First-principles data

## GaLiSeS [I2$_{1}$2$_{1}$2$_{1}$], (001) in-plane biaxial strain of +0.75%
HSE06 hybrid DFT results
calculated energy band gap: 3.64 eV

## LiCsSe [P4$_{2}$/mmc]
PBEsol+SOC results
calculated energy band gap: 0.89 eV